Calculated properties

compound; space group; method; net magnetization [μB/atom]
NaCo4B4; P42/n; DFT (r2SCAN); 0.0